ScAgSi (No. 189) was studied in MACE-MPA-0 (machine-learned potential), where its G_VRH equals 62.36 GPa, its E_VRH equals 154.5 GPa, its elastic modulus C11 equals 172.0 GPa, its elastic modulus C12 equals 49.69 GPa, its elastic modulus C13 equals 70.90 GPa and its elastic modulus C33 equals 160.0 GPa.